First-principles data

Compound	Symmetry	System	Functional	Result	lab value
In4GaAs4Bi	R3m	-	DFT (PBEsol)	volume 28.9 Å3/atom	-
LaMnPtGe2	I-4m2	-3% biaxial strain in the (001) plane, other dimensions held	DFT (PBEsol)	mean nearest-neighbour distance 2.598 Å; d_min(Mn–first shell) 2.459 Å; longest center-to-vertex distance in the Mn coordination polyhedron 2.459 Å	-
rhombohedral CdGaAsSe	R3m, rhombohedral	-	DFT (PBEsol)	volume 25.2 Å3/atom	-
tetragonal strontium dioxide	I4/mmm, tetragonal	at 9 GPa	HSE06 hybrid DFT	a 3.459 Å; unit-cell edge length c 6.448 Å; crystal density 5.149 g/cm3; mean nearest-neighbour distance 1.806 Å; d_min(O–first shell) 1.462 Å; longest center-to-vertex distance in the O coordination polyhedron 1.462 Å	SrO2 (tetragonal, I4/mmm) at ambient pressure: a = 3.57, c = 6.63 Å (X-ray diffraction), density 4.78 g/cm³ (298 K)
trigonal Ni₅Cu₃In₄	P3m1, trigonal	-	r2SCAN-L	average DOS within approximately ±0.4 eV of the Fermi level 0.575 states/eV per atom	-
orthorhombic HfTi₂Ga₄	Immm, orthorhombic	-	DFT (PBEsol)	bulk modulus 126 GPa	-
tetragonal zinc telluride	P4₂/mnm, tetragonal	-	DFT (PBEsol)	strong optical absorption onset E_onset at 10 μm⁻¹ 2.576 eV; spectral reflectance at 589 nm 29.52 %; RI at 589 nm 3.360; Im(ñ) at 589 nm 0.241; RI at 193 nm 1.234; Im(ñ) at 193 nm 2.363	ZnTe (zincblende, F-43m): refractive index 2.7 (300 K)
CdSe	P42/mnm	+4.5% biaxial strain in the (100) plane	PBE0	computed minimum direct energy gap 1.858 eV	unstrained CdSe (P63mc): band gap 1.7 eV (bulk)